Calculated properties

Compound	Space group	Case	Functional	Remark	Result
LaPdPb(10-10) surface	P-62m	13.4 Å thick layer	DFT-r2SCAN	-	density of states within about 0.2 eV of the Fermi level 0.516 states/eV per atom
GdScGe(100) surface	I4/mmm	8.4 Å thick layer	DFT-PBEsol	-	density of states within about 0.2 eV of the Fermi level 1.506 states/eV per atom; spin polarisation near the Fermi level -4.28 %; largest spin moment on one atom 7.239 μB
Sr3Al2Sn2(100) surface	Immm	4.5 Å thick layer	DFT-HSE06	-	density of states within about 0.2 eV of the Fermi level 1.090 states/eV per atom
NiCu2Zn3	P4/mmm	(110) surface, 7.5 Å film	MS1	doubtful	density of states within about 0.2 eV of the Fermi level 0.475 states/eV per atom
Pt4Si	P4/nmm	-	HSEsol	doubtful	density of states within about 0.2 eV of the Fermi level 0.396 states/eV per atom
TaPt5(010) surface	Cmmm	11.8 Å thick layer	DFT-HSE06	-	density of states within about 0.2 eV of the Fermi level 0.512 states/eV per atom
La4Zn2In(0001) surface	R-3m	8.4 Å thick layer	BEEF-vdW	-	density of states within about 0.2 eV of the Fermi level 1.597 states/eV per atom
IrCo4(100) surface	I4/m	8.4 Å thick layer	DFT-PBEsol	-	density of states within about 0.2 eV of the Fermi level 1.491 states/eV per atom; spin polarisation near the Fermi level -31.01 %; largest spin moment on one atom 1.876 μB
Sr2Ni3(100) surface	Immm	8.4 Å thick layer	DFT (LDA)	-	density of states within about 0.2 eV of the Fermi level 1.180 states/eV per atom
ScNi4As2	P42/mnm	(001) surface, 9.3 Å film	DFT-r2SCAN	-	density of states within about 0.2 eV of the Fermi level 0.805 states/eV per atom
HfMoGe(100) surface	Pnma	3.5 Å thick layer	DFT-r2SCAN	-	density of states within about 0.2 eV of the Fermi level 0.861 states/eV per atom
La2ScGe2	P4/mbm	-	BEEF-vdW	-	density of states within about 0.2 eV of the Fermi level 0.862 states/eV per atom
Mg4AgGa5	P4/mmm	(101) surface, 6.0 Å film	BEEF-vdW	doubtful	density of states within about 0.2 eV of the Fermi level 0.321 states/eV per atom
Co3Al4	R3m	(11-20) surface, 5.4 Å film	DFT-r2SCAN	-	density of states within about 0.2 eV of the Fermi level 0.465 states/eV per atom; spin polarisation near the Fermi level -19.68 %; largest spin moment on one atom 1.938 μB
Cr2AgS4(001) surface	C2/m	15.8 Å thick layer	DFT-HSE06	-	density of states within about 0.2 eV of the Fermi level 0.129 states/eV per atom; spin polarisation near the Fermi level 96.19 %; largest spin moment on one atom 2.893 μB
Mg2Sc6O(111) surface	Fm-3m	15.6 Å thick layer	DFT-r2SCAN	-	density of states within about 0.2 eV of the Fermi level 0.951 states/eV per atom
ZrSeTe	P6_3mc	2D form, 1L	DFT (LDA)	-	density of states within about 0.2 eV of the Fermi level 0.253 states/eV per atom
hexagonal close-packed Sn(10-11) surface	-	10.2 Å thick layer	MS-PBEl	-	density of states within about 0.2 eV of the Fermi level 0.617 states/eV per atom
Cu6Zn5Al	Cmmm	(010) surface, 18.9 Å film	DFT-PBEsol	-	density of states within about 0.2 eV of the Fermi level 0.272 states/eV per atom
B2 VTc(110) surface	-	6.3 Å thick layer	v2-sregTM	-	density of states within about 0.2 eV of the Fermi level 0.893 states/eV per atom
AgCu2	P3_112	-	DFT-r2SCAN	-	density of states within about 0.2 eV of the Fermi level 0.238 states/eV per atom
ZrTiTe3	P21/m	-	DFT-PBEsol	-	density of states within about 0.2 eV of the Fermi level 0.706 states/eV per atom; shear modulus (Hill average) 32.48 GPa; Young's modulus (Hill average) 81.02 GPa; Poisson's ratio (Hill average) 0.247; longitudinal speed of sound in a polycrystal 3.758 km/s; transverse speed of sound in a polycrystal 2.178 km/s
Au6Ag5Sn(010) surface	C2/m	4.4 Å thick layer	EV93	doubtful	density of states within about 0.2 eV of the Fermi level 0.388 states/eV per atom
Au4Ag3Sn2(100) surface	C2/m	8.7 Å thick layer	DFT (LDA)	doubtful: the cells may differ in a second way, such as a distortion that only some of them made, so their differences needn't come from the stated change	density of states within about 0.2 eV of the Fermi level 0.272 states/eV per atom